{"compound": "Rh(110)/monolayer phosphorene contact", "method": "r2SCAN+rVV10", "remark": "the sheet didn't stay whole", "change of vacuum level on adding the sheet [eV]": -0.104}
{"compound": "1T-TaSe₂/monolayer GaSe contact", "method": "r2SCAN+rVV10", "change of vacuum level on adding the sheet [eV]": -0.155}
{"compound": "1T-TaS₂/monolayer GaS contact", "method": "r2SCAN+rVV10", "change of vacuum level on adding the sheet [eV]": -0.133}
{"compound": "monolayer antimonene on WSi2(110)", "method": "r2SCAN+rVV10", "remark": "the sheet didn't stay whole", "change of vacuum level on adding the sheet [eV]": -0.116}
{"compound": "monolayer ZrS3 on Pd(110)", "method": "r2SCAN+rVV10", "remark": "the sheet didn't stay whole", "change of vacuum level on adding the sheet [eV]": 0.165}
{"compound": "Pd(110)/monolayer GaS contact", "method": "r2SCAN+rVV10", "change of vacuum level on adding the sheet [eV]": -0.167}